{"compound": "surface dissociation step NHNH(ad) → 2 NH(ad) on platinum(111)", "method": "rev-vdW-DF2", "transition-state N–N bond length for the bond being broken [angstrom]": 1.88, "abs(ν_imag) at the TS, rigid slab [1/cm]": 509, "transition-state net Bader charge of the adsorbate [e]": -0.58, "zero-point vibrational energy correction to the forward reaction barrier [eV]": -0.10}
{"compound": "the reaction (CH3)2NNH2* → N(CH3)2* + NH2* on Mo(110) precovered with 2.7 CH2CHCH2 per nm²", "system": "1.12 nm² cell", "method": "rev-vdW-DF2", "remark": "the layer rearranges into a higher form than its reference, and a lower one may exist", "transition-state N–N bond length for the bond being broken [angstrom]": 1.80, "abs(ν_imag) at the TS, rigid slab [1/cm]": 540, "transition-state net Bader charge of the adsorbate [e]": -0.23, "zero-point vibrational energy correction to the forward reaction barrier [eV]": -0.09}